Calculated properties

[PBEsol (partly with r²SCAN force constants) + T-matrix and Boltzmann transport] 4H-SiC (space group P63mc), Li on C's site, 4H polytype, quasi-cubic (k) C site, charge +3, Li relaxed off the site, like an interstitial beside a vacancy, no free-carrier scattering, 1e20 defects/cm³, averaged over directions (remark: the same calculation in r2SCAN missed its lab check on dopants that give free carriers; the defect's scattering is probably a little low; from a small supercell, whose images affect the defect strongly): lattice thermal conductivity (LTC) at T = 200 K = 251 W/m-K, lattice thermal conductivity (LTC) at T = 400 K = 116 W/m-K, lattice thermal conductivity (LTC) at T = 600 K = 81.3 W/m-K